{"compound": "slab model of the orthorhombic Pca21 ZrO₂ (001) surface (free-standing, 4 cation layers)", "system": "2 H₂O added per 27 Å² cell on each of the two surfaces, polar c axis, (+) and (−) faces those of the as-cut slab", "method": "HSE06 on r2SCAN+rVV10 geometries", "remark": "not checked against measurements; the film left that phase as it relaxed, and what it became depends on the search; sensitive to the arrangement of H; the k-mesh can miss a band edge", "ionisation energy (polarization's positive face) [eV]": 5.91, "ionisation energy (polarization's negative face) [eV]": 5.93, "electron affinity (polarization's positive face) [eV]": 0.68, "electron affinity (polarization's negative face) [eV]": 0.70, "calculated band gap (counting any surface states) [eV]": 5.23}
{"compound": "a free-standing (011) film of 8 cation layers cut from monoclinic (P21/c) HfO2", "system": "with 3 HF taken up on each face per 37 Å² cell", "method": "one-shot HSE06 on r2SCAN+rVV10 orbitals and geometries", "remark": "not checked against measurements; sensitive to the arrangement of H; the k-mesh can miss a band edge", "ionisation energy (mean of both faces) [eV]": 8.61, "electron affinity (mean of both faces) [eV]": 2.63, "calculated band gap (counting any surface states) [eV]": 5.98}
{"compound": "free-standing (001) slab of nonpolar orthorhombic (Pbcn) Hf₀.₅Zr₀.₅O₂ with 6 cation layers", "system": "hkl relative to a 5.0 Å × 5.7 Å × 5.2 Å cell, alternating Hf and Zr cation planes, each surface covered with 2 H₂O per 28 Å² cell", "method": "r2SCAN+rVV10", "remark": "the same calculation in HSE06 missed its lab check; sensitive to the arrangement of H; the k-mesh can miss a band edge", "ionisation energy (from the bulk band edge, mean of both faces) [eV]": 7.03}